First-principles data

According to HSE06 hybrid DFT, O interstitial near the polar-face interfaces of SiO2 on 4H-SiC, model 3 (0.7 Å into the amorphous SiO2 from interface 1, the Si face, (0001), of 4H-SiC against SiO2, bonded to 1 C + 1 Si at charge +2, bonded to 2 Si at charge -2) (remark: one site in one model; a charge may be bound only by the small cell) has a M_tot (spin) for charge state -1 of 1 Bohr magnetons, a shortest interatomic distance from the O atom to a bonded neighbour, C, charge state -1 of 1.416 Å, a net atomic charge on the O atom from IAO population analysis, charge state -1 of -0.61 e and a largest Hirshfeld-projected spin on any one atom, an Si atom, charge state -1 of 0.18 Bohr magnetons.

According to HSE06 hybrid DFT, the complex formed by a Ga interstitial and N incorporated on the O sublattice in monoclinic Ga2O3 (charge +1, spin 1/2, on the O site with 3 Ga at a mean 1.87 Å, about Cs symmetry, nucleus: Ga with 3 O at 1.85 to 1.95 Å, 1 N at 1.96 Å and 1 Ga at 2.52 Å, part of the defect and with the most spin) (remark: this charge is never the stable one) has a ⁶⁹Ga nuclear quadrupole coupling eQV_zz/h of -30.5 MHz, a quadrupole asymmetry parameter of 0.87, an atomic spin population (Voronoi partitioning) of 0.255 electrons, a site-projected net spin of s character (PAW sphere) of 0.093 electrons, a site-projected net spin of p character (PAW sphere) of 0.085 electrons and a d-orbital spin population in the atom's PAW sphere of 0.021 electrons.

According to PBEsol on HSE06 geometries, N on O's site next to Zr on Hf's site in monoclinic HfO2 [P21/c] (charge 0, spin 1/2, on the O site with 3 Hf at a mean 2.08 Å, about C1 symmetry, nucleus: Zr with 6 O at 2.04 to 2.25 Å and 1 N at 2.19 Å, part of the defect, 2.19 Å from the atom with the most spin) (remark: this charge is never the stable one; the isotropic part is numerically unsure by about 3 MHz; the isotropic part lacks core polarization) has a ⁹¹Zr Fermi contact term A_iso of 8.60 MHz.

According to PBEsol ΔSCF on r²SCAN+rVV10 geometries, a C atom (in a molecule with no bond to the surface; bonded to 2 O and C) of intact adsorbed acetic acid on amorphous Si3N4 with 4.3 NH2 and 4.3 NH per nm² (coverage 0.86 per nm²) (remark: its lab check passed, but had no case like this; one small patch, and a learned potential made the glass; the surface is metastable, as it has a lower form; less sure, as electrons probably drifted into a level that the hole pulls down) has a binding energy Eb of the carbon 1s level with respect to the vacuum level of the surface without adsorbates (calibrated to one measured line) of 292.79 eV.

At the ωB97M-V//r²SCAN+rVV10 level, CH4 on bare silicon(111), (2×2) with adatoms and rest atoms (associative (non-dissociative) adsorption at 0.65 nm⁻²) (remark: the same calculation in r2SCAN+rVV10 missed its lab check) shows an energy of adsorption, negative when adsorption is favorable of -0.24 eV.

At the PBEsol on HSE06 geometries level, the complex formed by a N interstitial and Mn incorporated on the Ga sublattice in α-GaN (charge 0, spin 5/2, about C1 symmetry, nucleus: Ga with 4 N at 1.85 to 1.92 Å, 3.62 Å from the atom with the most spin) (remark: a state with opposed spins is lower; not HSE06's ground state) shows a ⁶⁹Ga nuclear quadrupole coupling eQV_zz/h of 22.3 MHz and an atomic spin population (Voronoi partitioning) of -0.004 electrons.

According to RPBE//r²SCAN+rVV10, the reaction Sr* + F* + iPrOH(g) → Sr(OiPr)* + HF(g) at a top Sr atom (originally bonded to 7 F) on SrF2(111) surface (surface area of 1.29 nm² per cell) (remark: not checked against measurements) has a ligand-uptake reaction energy of 1.11 eV.

At the ωB97M-V//ωB97X-D3(BJ) level, gaseous PtCl2(tmeda) (name: dichloro(tetramethylethylenediamine)platinum) (remark: not checked against measurements) shows a vertical ionization energy of 7.81 eV, an adiabatic ionization energy of 7.71 eV, an adiabatic electron affinity EA_ad (anion fragments into a weakly bound complex) of 0.60 eV and an E(neutral) − E(anion) at the optimised anion geometry (weakly bound fragments) of 3.95 eV.

According to PBEsol ΔSCF on r²SCAN+rVV10 geometries, an I atom (bonded to Si of the surface) of reacted HfI4 (split into HfI2 (on Ni and Si), I (on Ni) and I (on Si)) on bare NiSi(010), in the setting Pnma, whose b is the shortest axis (coverage 0.89 per nm²) (remark: not checked against measurements; the thin slab distorts; the surface is metastable, as it has a lower form; other products may be lower) has a BE(I 3d5/2) + Φ(adsorbate-free surface) − BE(I 3d5/2, I bonded to Hf in HfI4 gas) of -2.29 eV.

According to PBEsol ΔSCF on r²SCAN geometries, Pd incorporated on the Ti sublattice in rutile (TiO2) (charge 0, atom: O with 2 Ti at 1.94 to 1.97 Å and 1 Pd at 1.99 Å, 2.0 Å from the defect) (remark: such values missed their lab check) has an O 1s core-electron binding energy shift (ΔCEBE) relative to the pristine lattice of 0.21 eV.

At the RPBE//rev-vdW-DF2 level, TaCp2N adsorbed on N-terminated ε-TaN(10-11) (remark: the same calculation in rev-vdW-DF2 missed its lab check; an adsorbate's ring lies on the surface, and has nearly left its metal) shows an E_f (vs. Ta(s), CH4(g), NH3(g), H2(g)) of 10.66 eV.

At the BEEF-vdW on rev-vdW-DF2 geometries level, an ordered monolayer of the phosphonic acid C18H39O3P (R-PO(OH)2 → RPO3H* + H*, R = octadecyl, H* on a surface anion) on bare α-Al2O3(1-102) (4.11 molecules per nm², 1 per cell) (remark: this kind of calculation missed its lab check; such changes were mostly too negative) shows a WF shift vs. uncoated substrate (flat-band vacuum-level step) of -1.07 eV.